α-cristobalite SiO$_{2}$(101) with 4.9 single Si-OH groups per nm², reaction O-AlEt2* → O-AlHEt* + CH2=CH2 (β-hydride elimination; following O-H* + AlEt3 → O-AlEt2* + C2H6; the grafted Al is bonded to one O and one OH of the surface), 1.63 nm² cell
functional: transition-state theory on RPBE//r²SCAN+rVV10
remark: not checked against measurements
log10 of the rate constant in s⁻¹ at 100 °C: -7.8
log10 of the rate constant in s⁻¹ at 200 °C: -3.3
log10 of the rate constant in s⁻¹ at 300 °C: -0.4
log10 of the rate constant in s⁻¹ at 400 °C: 1.6

otherwise H-covered Si(001) with a (2×1) reconstruction, reaction SnH4(g) → SnH3* + H* (dissociative adsorption) at the two atoms of one dimer (bare Ge and bare Ge), 2.36 nm² cell
functional: transition-state theory on ωB97M-V//r²SCAN+rVV10
remark: r2SCAN+rVV10 missed its lab check on barriers
log k (base 10, s⁻¹) referenced to the adsorbed state, T = 800 °C: 11.1
log k (base 10, s⁻¹) referenced to the adsorbed state, T = 1000 °C: 11.3